Calculated properties

LiTiO2 (I41/amd) / r2SCAN, from the optical spectrum / Drude plasma frequency 2.75 eV
PbSb2O6-type SrSb2O6 (P-31m) / r2SCAN / highest hole effective mass in any crystal direction 8.21 m_0 / energy separation to the next band at the valence band maximum 0.42 eV / minimum CB to CB+1 separation ΔE_min around the CBM 2.89 eV / minimum energy spacing between the highest and second-highest valence bands near the band edge 0.09 eV / splitting between the spin-up and spin-down conduction band minima 0.00 eV / splitting between the spin-up and spin-down valence band maxima 0.00 eV
sodium hexafluorohafnate (P-31m) / PBEsol / ΔEf -3.4 eV/atom
GaBa3N3 (P6_3/m) / r2SCAN / magnetic moment per atom 0.0 μ_B/atom